[r2SCAN] Ni2O5P (I41/amd, No. 141): volume = 10.3 Å³ per atom
[r2SCAN] AlGe7Ti4 (I-4m2, No. 119): K0 = 119 GPa
[r2SCAN+rVV10] As2Ca2Cd (Cm, No. 8): K0 = 52 GPa
[G0W0 with spin-orbit coupling] Bi2S5Sr2 (Pnma, No. 62): computed bandgap energy = 1.63 eV